Calculated properties

SevenNet-0 (machine-learned potential) gives MnFeNi (Imm2) (remark: without LO-TO splitting) an ω_max(Γ) of 224 cm^-1.